DFT results

Crystal  Symmetry  System  Functional  Remark  E_f [eV]
AgBaNaS₄Sn  I4̄, No. 82  neutral missing Ba atom, 32-atom supercell, elemental reference states  PET-OMat-S (machine-learned potential)  -  5.38
CuMnSe₂Tl  I4̄m2, No. 119  neutral missing Se atom, 25-atom supercell, elemental reference states  HSE06  not the ground state; doubtful: it includes the strain energy of another functional's geometry  3.09
Pb3SSe2  P21/m  neutral Se vacancy (site 1 of 2), 24-atom cell, from the pure elements  r2SCAN  -  2.55
Cs₂F₆GaRb  Fm3̄m, No. 225  neutral Rb-on-Cs antisite, 40-atom supercell, elemental reference states  BLYP  doubtful: it includes the strain energy of another functional's geometry  0.13